| Crystal | Symmetry | System | Functional | Remark | Total-energy difference E − E(ordered Immm) [meV per atom] |
|---|---|---|---|---|---|
| MgSn2Se3 | C2/m | C2/m order | r²SCAN | - | -0.984 |
| NaIn2Br3 | C2/c | C2 order with 56% unlike pairs | CAM-B3LYP | doubtful: it includes the strain energy of another functional's geometry | 5.039 |